Computed values

* the reactant complex of the gas-phase abstraction Sc(Me-amd)Cp2 + CH3 → Sc(CH3NC(CH3)NCH2)Cp2 + CH4, doublet; Me-amd: N,N'-dimethylacetamidinate: PW6B95-D3(BJ)//ωB97X-D3(BJ) (remark: not checked against measurements) ΔH(298 K) relative to separated reactants -6.3 kJ/mol
* product complex of the gas-phase ligand exchange Zr(N(CH3)2)4 + SiH2Cl2 → Zr(N(CH3)2)3Cl + SiH2ClN(CH3)2, multiplicity: singlet: r2SCAN-D4//ωB97X-D3(BJ) (remark: not checked against measurements) ΔH(298 K) relative to separated reactants -132.1 kJ/mol
* prereactive complex in the gas-phase abstraction reaction of WCl5 with GeH3 forming WCl4 and GeH3Cl, triplet multiplicity: ωB97M-V//ωB97X-D3(BJ) (remark: not checked against measurements; strong spin-orbit coupling is left out) ΔH(298 K) relative to separated reactants -17.4 kJ/mol
* reactant complex of the gas-phase oxygen transfer Rh(hfac)(CO) + N2O → RhO(hfac)(CO) + N2, singlet; hfac: hexafluoroacetylacetonate: r2SCAN-D4//ωB97X-D3(BJ) (remark: not checked against measurements) ΔH(298 K) relative to separated reactants -118.1 kJ/mol
* intermediate of the gas-phase reaction Mo(N(CH3)2)4 + cyclo[NHSiH2NHSiH2] → Mo(NHSiH2NHSiH2N(CH3)2)(N(CH3)2)3, singlet, whose only reacting bonds are the old Mo-N and the old Si-N and the new Si-N, off the path; second reactant: a molecular model of a silazane ring of two Si; surface modeled: silicon nitride: ωB97M-V//ωB97X-D3(BJ) (remark: not checked against measurements; a structure keeps a stray imaginary mode) ΔH(298 K) relative to separated reactants -43.5 kJ/mol
* reactant complex of the gas-phase ligand exchange Ru(CH3)Cp(CO)2 + Al(CH3)3 → Ru(CH3)2(CO)2 + Al(CH3)2Cp, multiplicity: singlet: ωB97M-V//ωB97X-D3(BJ) (remark: not checked against measurements) ΔH(298 K) relative to separated reactants -36.2 kJ/mol
* initial complex formed between GeCl2(OH)2 and H2O in the gas phase before protolytic cleavage to GeCl(OH)3 and HCl, multiplicity: singlet: ωB97M-V//ωB97X-D3(BJ) (remark: not checked against measurements) ΔH(298 K) relative to separated reactants -32.2 kJ/mol
* association complex formed by WH2Br3 and BH3 in the gas phase before they exchange ligands to yield WH3Br2 and BH2Br, spin-1/2 state: r2SCAN-D4//ωB97X-D3(BJ) (remark: not checked against measurements; strong spin-orbit coupling is left out) ΔH(298 K) relative to separated reactants -132.7 kJ/mol
* the reactant complex of the gas-phase protolysis Ir(cod)Cp + HCOOH → Ir(HCOO)(cod) + CpH, singlet; cod: 1,5-cyclooctadiene: ωB97M-V//ωB97X-D3(BJ) (remark: not checked against measurements) ΔH(298 K) relative to separated reactants -36.5 kJ/mol
* reactant complex of the gas-phase oxidative addition Ru(dmbd)(CO)2 + PH3 → RuH(dmbd)(PH2)(CO)2, singlet; dmbd: 2,3-dimethylbutadiene: PBE0-D3(BJ)//ωB97X-D3(BJ) (remark: not checked against measurements) ΔH(298 K) relative to separated reactants -162.5 kJ/mol
* reactant complex of the gas-phase reaction Ru(cyclo[CHCHCHCHN])(EtCp) + Si(OH)3(Si(OH)3) → Ru(Si(OH)3)(EtCp) + Si(OH)3(cyclo[NCHCHCHCH]), singlet; second reactant: a molecular model of an oxygen vacancy, which is an Si-Si bond; surface modeled: silica: PBE0-D3(BJ)//ωB97X-D3(BJ) (remark: not checked against measurements) ΔH(298 K) relative to separated reactants -59.5 kJ/mol
* initial complex formed between WO(OH)F3 and H2O in the gas phase before protolytic cleavage to WO(OH)2F2 and HF, multiplicity: singlet: PBE0-D3(BJ)//ωB97X-D3(BJ) (remark: not checked against measurements) ΔH(298 K) relative to separated reactants -69.3 kJ/mol
* reactant complex of the gas-phase reaction Hf(CH3O)3Cp + SiH(OSiH3)3 → Hf(Si(OSiH3)3)(CH3O)3 + CpH, singlet; second reactant: a molecular model of a hydride; surface modeled: silica: ωB97M-V//ωB97X-D3(BJ) (remark: not checked against measurements) ΔH(298 K) relative to separated reactants -59.1 kJ/mol
* the reactant complex of the gas-phase oxidative addition Mo(C6H6)(CO)2 + HCl → MoH(C6H6)Cl(CO)2, singlet: PBE0-D3(BJ)//ωB97X-D3(BJ) (remark: not checked against measurements) ΔH(298 K) relative to separated reactants -59.3 kJ/mol
* association complex formed by TaH(CH3O)4 and BH3 in the gas phase before they exchange ligands to yield TaH2(CH3O)3 and BH2OCH3, multiplicity: singlet: r2SCAN-D4//ωB97X-D3(BJ) (remark: not checked against measurements) ΔH(298 K) relative to separated reactants -176.2 kJ/mol
* product complex of the gas-phase silylation Sc(acac)3 + SiH4 → Sc(SiH3)(acac)2 + Hacac, singlet; Hacac: acetylacetone (enol), acac: acetylacetonate: ωB97M-V//ωB97X-D3(BJ) (remark: not checked against measurements) ΔH(298 K) relative to separated reactants 173.4 kJ/mol